DFT results

## niobium nitride (space group P$\bar{3}$m1), substitutional O on the N site (ON), 1 of 18 replaced
r2SCAN results
density of states within about 0.4 eV of the Fermi level: 0.315 states/eV per atom

## LaYRu6Si4 (space group P6/mmm)
PBEsol results
density of states within about 0.4 eV of the Fermi level: 0.830 states/eV per atom

## Si$_2$CGe (space group P3m1), neutral Si antisite on the C site (SiC), 36-atom simulation cell
r²SCAN+D3(BJ) results
density of states within about 0.4 eV of the Fermi level: 0.217 states/eV per atom

## CoPtNi (space group P3m1)
r2SCAN results
density of states within about 0.4 eV of the Fermi level: 0.987 states/eV per atom
spin polarisation near the Fermi level: -69.62 %
largest spin moment on one atom: 2.130 μB

## TiTa2Nb2N5 (space group I4/mmm), neutral N vacancy (next to 2 Ta and 4 Ti), 50-atom cell
r2SCAN results
density of states within about 0.4 eV of the Fermi level: 0.407 states/eV per atom

## Ti$_2$AlN (space group Cmcm), neutral vacancy on the Ti sublattice (VTi), biaxially strained by -0.5% in the (10$\bar{1}$0) plane (ordered-cell indices), supercell of 32 atoms
PBEsol results
density of states within about 0.4 eV of the Fermi level: 0.437 states/eV per atom

## ZrGa$_3$ (space group I4/mmm), substitutional Al on the Ga site (AlGa) (site 2 of 2), dopant: Al, 3.7%
PBE results
density of states within about 0.4 eV of the Fermi level: 0.311 states/eV per atom

## RuCuAl$_4$ (space group R$\bar{3}$m)
PBE results
density of states within about 0.4 eV of the Fermi level: 0.405 states/eV per atom

## hcp aluminum (space group P6$_3$/mmc), In on a lattice site (InAl), 1 of 48 replaced
r2SCAN results
remark: doubtful
density of states within about 0.4 eV of the Fermi level: 0.345 states/eV per atom

## fcc palladium, neutral O interstitial (O$_{i}$), 27-atom simulation cell
PW91 results
remark: doubtful
density of states within about 0.4 eV of the Fermi level: 1.527 states/eV per atom

## Zr$_3$C$_2$ (space group R$\bar{3}$c), substitutional Hf on the Zr site (HfZr), dopant: Hf, 8.33%
LDA results
density of states within about 0.4 eV of the Fermi level: 0.607 states/eV per atom

## TaNbC (space group P3m1), neutral native Ta interstitial (Ta$_{i}$), 27-atom simulation cell
PBE results
density of states within about 0.4 eV of the Fermi level: 0.386 states/eV per atom

## Ba$_2$ZrTaO$_6$ (space group Cmmm), substitutional K on the Ba site (KBa), 1 of 6 replaced
vdW-DF-C09 results
density of states within about 0.4 eV of the Fermi level: 0.156 states/eV per atom

## AlRhCo$_2$ (space group Pmmm), substitutional Ag on the Rh site (AgRh), dopant: Ag, 25%
PBE results
density of states within about 0.4 eV of the Fermi level: 1.284 states/eV per atom
spin polarisation near the Fermi level: -45.43 %
net spin moment of the cell: 10.19 μB
largest spin moment on one atom: 1.141 μB

## ordered Hf$_{0.25}$Ti$_{0.75}$Si (space group Pm), neutral native Si interstitial (Si$_{i}$), 32-atom simulation cell
PBE results
density of states within about 0.4 eV of the Fermi level: 0.429 states/eV per atom

## ordered Ta$_{0.5}$Nb$_{0.5}$Co$_2$ (space group F$\bar{4}$3m), neutral vacancy on the Co sublattice (VCo), 24-atom simulation cell
PBE results
density of states within about 0.4 eV of the Fermi level: 1.553 states/eV per atom